Calculations on monoclinic ZnCd3Mg2S6 [P2/m, monoclinic] (uniaxial [001] strain of -1%) with r2SCAN yield a longest distance from Cd to its first shell of neighbours of 2.723 Å and a mean transverse strain of 0.175 %.

With r2SCAN, we obtain for monoclinic CdAsP [C2, monoclinic] (external pressure of 1 GPa) a longest distance from Cd to its first shell of neighbours of 2.955 Å and a change in volume of -2.085 %.

With HSE06, we obtain for monoclinic AlCd2AgSe4 [Cm, monoclinic] (uniaxial [100] strain of -3%) a longest distance from Cd to its first shell of neighbours of 2.755 Å and a mean transverse strain of 1.002 %.

Calculations on Ag2CdSiS2Se2 [C2] (+0.8% biaxial strain in the (001) plane) with HSE06 yield a longest distance from Cd to its first shell of neighbours of 2.676 Å.

Calculations on monoclinic ordered Pb2CdSe1.5Te1.5 [Cm, monoclinic] (external pressure of 1.5 GPa) with HSE06 yield a longest distance from Cd to its first shell of neighbours of 3.124 Å and a change in volume of -2.843 %.

Calculations on monoclinic ordered Cd0.5Hg0.5S0.75Se0.25 [Pm, monoclinic] (-0.75% isotropic strain within the (010) plane) with HSE06 yield a longest distance from Cd to its first shell of neighbours of 2.645 Å and a strain normal to the (010) plane of 0.734 %.

With r2SCAN, we obtain for orthorhombic RhSr2CdO5 [Immm, orthorhombic] a longest distance from Cd to its first shell of neighbours of 2.962 Å.

With HSE06, we obtain for orthorhombic CdCu2SiS4 [Pmn21, orthorhombic] a longest distance from Cd to its first shell of neighbours of 2.566 Å.